Simulation summary

[r²SCAN+rVV10] Sn-doped polar orthorhombic (Pca2_1) ZrO2 with Sn on 6.25% of the cation sites and uncompensated vacancies on 3.12% of the O sites, σ = 0, Zr30Sn2O62 SQS (one configuration), monodomain, direction 1 = longest axis, direction 3 = +P defined from the fluorite structure (remark: not checked against measurements): elastic stiffness C11 = 332 GPa, elastic stiffness C22 = 339 GPa, elastic stiffness C33 = 344 GPa, elastic stiffness C23 = 114 GPa, elastic stiffness C13 = 94 GPa, elastic stiffness C12 = 118 GPa
[ωB97M-V//r²SCAN+rVV10] AlMe2Cl adsorbed on AlN(10-10), with one F on each top Al and one H on each top N, coverage 1.08 per nm², intact (remark: not checked against measurements): adsorption energy relative to half a free dimethylaluminium chloride molecule, [AlMe2Cl]2 = -0.50 eV
[PBEsol] t-HfO2:Sc (P42/nmc) with 6.25% Sc on the cation sublattice and 1.56% charge-compensating V_O on the O sublattice, cell and ions relaxed to zero stress, single Hf30Sc2O63 SQS cell (remark: not checked against measurements): average high-frequency dielectric constant ε_∞ = 5.16
[r²SCAN ΔSCF] rutile tin(IV) oxide in P4_2/mnm, indium–hydrogen defect pair (In(Sn)–H(i)), charge 0, atom: O with 2 Sn at 2.02 to 2.03 Å and 1 In at 2.14 Å, 2.1 Å from the defect (remark: such values missed their lab check): change in oxygen 1s binding energy from its perfect-crystal value = -0.47 eV, initial-state term of ΔE_B(O 1s) (defective minus perfect crystal) = -0.48 eV, core-hole screening component of the oxygen 1s XPS chemical shift vs. the defect-free crystal = 0.01 eV
[ωB97M-V//ωB97X-D3(BJ)] an intermediate of the gas-phase ligand exchange MoOCl4 + Al(CH3)3 → MoO(CH3)Cl3 + Al(CH3)2Cl, singlet, with both the old and the new bonds (remark: not checked against measurements): enthalpy relative to the separated reactants at 298 K = -40.5 kJ/mol
[HSE06+rVV10 on r²SCAN+rVV10 geometries] Mo on free-standing pristine 1L 1H-MoS2 under +4% biaxial strain (tensile) (remark: the same calculation in r2SCAN+rVV10 missed its lab check): binding energy at the most stable site, relative to the free atom (positive = bound) = 3.29 eV
[rev-vdW-DF2] I substituting for one Ir atom at a depth of 4.4 Å in Al/Ir-terminated IrAl(110): height of I relative to the top atomic plane of the clean surface = -4.17 Å, off-site relaxation distance of iodine = 0.26 Å, nearest I–Al separation = 2.78 Å, nearest I–Ir separation = 2.86 Å, I Bader charge = -0.48 e, maximum atomic displacement d_max in the host = 0.36 Å
[r²SCAN+rVV10] Si(111), with one OH on each top Si atom, reaction O-H* + MoO2Cl2 → O-MoO2Cl* + HCl (first ligand exchange), slab model with a 1.15 nm² lateral cell: d(Mo-O) of the new bond, product = 1.82 Å
[r²SCAN-D4//ωB97X-D3(BJ)] gaseous SeBr3, name: selenium tribromide (remark: not checked against measurements): vertical ionisation energy (VIE) = 8.82 eV, adiabatic ionization potential = 8.06 eV, VEA = 2.85 eV, adiabatic electron affinity (AEA) = 3.72 eV, anion VDE = 3.85 eV
[r²SCAN+rVV10] wurtzite GaN with Ca on 16.7% of the cation sites and Nb on 8.33% of the cation sites, stress-free, one quasi-random Ga36Ca8Nb4N48 cell: mean Born effective charge of Ga, ⊥ c = 2.74 e, mean Born effective charge of gallium parallel to the c axis = 2.81 e, mean Born effective charge of Ca, ⊥ c = 2.17 e, mean Born effective charge of calcium parallel to the c axis = 2.31 e, mean Born effective charge of Nb, ⊥ c = 3.91 e, mean Born effective charge of niobium parallel to the c axis = 4.24 e
[scalar-relativistic CCSD(T)] an isolated pair of neutral Mg and Rb atoms, lowest electronic state found, spin-unrestricted (remark: unlike r2SCAN's): 2M_S at R = 0.7 Å = 1
[rev-vdW-DF2] unmodified cobalt (0001), ordered monolayer of the phosphonic acid C8H19O3P (R-PO(OH)2 → RPO3H* + ½ H2, R = octyl), 3.81 molecules/nm², 1 per cell (remark: this kind of calculation missed its lab check): adlayer thickness from the outermost atom of the uncoated surface to that of the adsorbates, disregarding hydrogen = 9.7 Å